Calculated properties

With r2SCAN+U, we obtain for NiMg7Si4O16 (P-1, no. 2) (for T = 600 K) a lattice thermal conductivity within one 100 nm grain (a) of 5.2 W/(m K), a lattice thermal conductivity within one 100 nm grain (b) of 4.6 W/(m K) and a lattice thermal conductivity within one 100 nm grain (c) of 2.5 W/(m K).
With r2SCAN meta-GGA, we obtain for NaBa3SbO6 (R-3c) (at 300 K) a lattice thermal conductivity within one 100 nm grain (a) of 2.4 W/(m K), a lattice thermal conductivity within one 100 nm grain (b) of 2.4 W/(m K) and a lattice thermal conductivity within one 100 nm grain (c) of 3.1 W/(m K).
With r2SCAN meta-GGA, we obtain for CaMn2PN (Cmcm) (at 300 K) a lattice thermal conductivity within one 100 nm grain (a) of 7.0 W/(m K), a lattice thermal conductivity within one 100 nm grain (b) of 6.1 W/(m K) and a lattice thermal conductivity within one 100 nm grain (c) of 8.4 W/(m K).
Calculations on BiCaSe2F (P4/nmm, no. 129) (for T = 300 K) with r2SCAN+rVV10 yield a lattice thermal conductivity within one 100 nm grain (a) of 3.0 W/(m K), a lattice thermal conductivity within one 100 nm grain (b) of 3.0 W/(m K) and a lattice thermal conductivity within one 100 nm grain (c) of 0.54 W/(m K).
With r2SCAN meta-GGA, we obtain for GaPt2Ti2Sb (I-42d, no. 122) (for T = 600 K) a lattice thermal conductivity within one 100 nm grain (a) of 4.2 W/(m K), a lattice thermal conductivity within one 100 nm grain (b) of 4.2 W/(m K) and a lattice thermal conductivity within one 100 nm grain (c) of 4.1 W/(m K).
Calculations on Ba2AgP2O8 (C2/m, no. 12) (for T = 300 K) with r2SCAN meta-GGA yield a lattice thermal conductivity within one 100 nm grain (a) of 2.0 W/(m K), a lattice thermal conductivity within one 100 nm grain (b) of 2.4 W/(m K) and a lattice thermal conductivity within one 100 nm grain (c) of 1.9 W/(m K).
Calculations on TaRh2 (Pnma) (at 600 K) with r2SCAN meta-GGA (remark: metallic, and in good metals electrons carry most of the heat; the lattice part leaves out scattering by electrons, so may be too high) yield a lattice thermal conductivity within one 100 nm grain (a) of 2.3 W/(m K), a lattice thermal conductivity within one 100 nm grain (b) of 1.4 W/(m K) and a lattice thermal conductivity within one 100 nm grain (c) of 1.7 W/(m K).
With r2SCAN+rVV10, we obtain for Ca3Sr3As4P2 (P-62m, no. 189) (for T = 600 K) a lattice thermal conductivity within one 100 nm grain (a) of 1.3 W/(m K), a lattice thermal conductivity within one 100 nm grain (b) of 1.3 W/(m K) and a lattice thermal conductivity within one 100 nm grain (c) of 1.4 W/(m K).
Calculations on KNaTeO3·3H2O (P31c) (at 300 K) with r2SCAN meta-GGA yield a lattice thermal conductivity within one 100 nm grain (a) of 1.3 W/(m K), a lattice thermal conductivity within one 100 nm grain (b) of 1.3 W/(m K) and a lattice thermal conductivity within one 100 nm grain (c) of 1.2 W/(m K).
Calculations on NbS2Br2 (P-1) (at 300 K) with r2SCAN+rVV10 yield a lattice thermal conductivity within one 100 nm grain (a) of 4.8 W/(m K), a lattice thermal conductivity within one 100 nm grain (b) of 4.8 W/(m K) and a lattice thermal conductivity within one 100 nm grain (c) of 1.2 W/(m K).
With r2SCAN+rVV10, we obtain for GaS2 (P-1, no. 2) (for T = 600 K) a lattice thermal conductivity within one 100 nm grain (a) of 3.9 W/(m K), a lattice thermal conductivity within one 100 nm grain (b) of 0.58 W/(m K) and a lattice thermal conductivity within one 100 nm grain (c) of 2.6 W/(m K).
Calculations on NbKS2 (P63/mmc, no. 194) (for T = 300 K) with r2SCAN meta-GGA yield a lattice thermal conductivity within one 100 nm grain (a) of 10 W/(m K), a lattice thermal conductivity within one 100 nm grain (b) of 10 W/(m K) and a lattice thermal conductivity within one 100 nm grain (c) of 3.7 W/(m K).
With r2SCAN+U, we obtain for V2Co2BaO8 (I41/acd, no. 142) (for T = 300 K) a lattice thermal conductivity within one 100 nm grain (a) of 1.7 W/(m K), a lattice thermal conductivity within one 100 nm grain (b) of 1.7 W/(m K) and a lattice thermal conductivity within one 100 nm grain (c) of 2.8 W/(m K).
Calculations on Cu2ZrTe2S (C2/m) (at 300 K) with r2SCAN meta-GGA yield a lattice thermal conductivity within one 100 nm grain (a) of 1.3 W/(m K), a lattice thermal conductivity within one 100 nm grain (b) of 2.8 W/(m K) and a lattice thermal conductivity within one 100 nm grain (c) of 0.89 W/(m K).
With r2SCAN meta-GGA, we obtain for rosiaite-type CaSb2O6 (for T = 600 K) a lattice thermal conductivity within one 100 nm grain (a) of 6.0 W/(m K), a lattice thermal conductivity within one 100 nm grain (b) of 6.0 W/(m K) and a lattice thermal conductivity within one 100 nm grain (c) of 2.2 W/(m K).
With r2SCAN+rVV10, we obtain for Pt3Rb2S4 (Fmmm, no. 69) (for T = 600 K) a lattice thermal conductivity within one 100 nm grain (a) of 1.6 W/(m K), a lattice thermal conductivity within one 100 nm grain (b) of 1.3 W/(m K) and a lattice thermal conductivity within one 100 nm grain (c) of 0.27 W/(m K).
Calculations on YOS (Cmce, no. 64) (for T = 300 K) with r2SCAN meta-GGA yield a lattice thermal conductivity within one 100 nm grain (a) of 2.3 W/(m K), a lattice thermal conductivity within one 100 nm grain (b) of 6.8 W/(m K) and a lattice thermal conductivity within one 100 nm grain (c) of 6.3 W/(m K).
Calculations on ZrSeS2 (P21/m, no. 11) (for T = 600 K) with r2SCAN+rVV10 yield a lattice thermal conductivity within one 100 nm grain (a) of 3.0 W/(m K), a lattice thermal conductivity within one 100 nm grain (b) of 7.1 W/(m K) and a lattice thermal conductivity within one 100 nm grain (c) of 0.51 W/(m K).
Calculations on Zn2MgCuSe4 (I-42m, no. 121) (for T = 300 K) with r2SCAN meta-GGA (remark: metallic, and in good metals electrons carry most of the heat; the lattice part leaves out scattering by electrons, so may be too high) yield a lattice thermal conductivity within one 100 nm grain (a) of 4.7 W/(m K), a lattice thermal conductivity within one 100 nm grain (b) of 4.7 W/(m K) and a lattice thermal conductivity within one 100 nm grain (c) of 4.4 W/(m K).
With r2SCAN meta-GGA, we obtain for double perovskite RuGdSr2O6 (for T = 600 K) a lattice thermal conductivity within one 100 nm grain (a) of 1.5 W/(m K), a lattice thermal conductivity within one 100 nm grain (b) of 1.4 W/(m K) and a lattice thermal conductivity within one 100 nm grain (c) of 1.5 W/(m K).
Calculations on Ni2ScSbO6 (R3) (at 600 K) with r2SCAN+U yield a lattice thermal conductivity within one 100 nm grain (a) of 4.3 W/(m K), a lattice thermal conductivity within one 100 nm grain (b) of 4.3 W/(m K) and a lattice thermal conductivity within one 100 nm grain (c) of 4.4 W/(m K).
With r2SCAN meta-GGA, we obtain for Al12CaSi4O27 (P-3, no. 147) (for T = 300 K) a lattice thermal conductivity within one 100 nm grain (a) of 6.4 W/(m K), a lattice thermal conductivity within one 100 nm grain (b) of 6.4 W/(m K) and a lattice thermal conductivity within one 100 nm grain (c) of 6.2 W/(m K).
Calculations on Ba2YScS5 (Cmc21) (at 300 K) with r2SCAN+rVV10 yield a lattice thermal conductivity within one 100 nm grain (a) of 2.4 W/(m K), a lattice thermal conductivity within one 100 nm grain (b) of 1.4 W/(m K) and a lattice thermal conductivity within one 100 nm grain (c) of 1.0 W/(m K).
Calculations on corundum-type Nb2Co4O9 (for T = 600 K) with r2SCAN+U yield a lattice thermal conductivity within one 100 nm grain (a) of 2.4 W/(m K), a lattice thermal conductivity within one 100 nm grain (b) of 2.4 W/(m K) and a lattice thermal conductivity within one 100 nm grain (c) of 2.1 W/(m K).